Calculated properties

At the r2SCAN meta-GGA level, tetragonal Rh2FeCr in I-4m2, no. 119 shows a CIELAB lightness L* of 83, a CIE a* of 3, a CIELAB b* of -1 and a C* of 4.
According to r2SCAN meta-GGA, tetragonal PdRh3Y4 in P4/mmm, no. 123 has a CIELAB lightness L* of 73, a CIE a* of 7, a CIELAB b* of 11 and a C* of 13.
At the r2SCAN meta-GGA level, cubic Mn4VTa in F-43m, no. 216 shows a CIELAB lightness L* of 81, a CIE a* of 1, a CIELAB b* of 0.00 and a C* of 1.
At the r2SCAN meta-GGA level, AlB2-type vanadium diboride in P6/mmm, no. 191 shows a CIELAB lightness L* of 75, a CIE a* of 8, a CIELAB b* of 1 and a C* of 8.